First-principles data

## Cs2TeBr3Cl3 (Cm)
HSE12 results
volume: 36.9 Å³/atom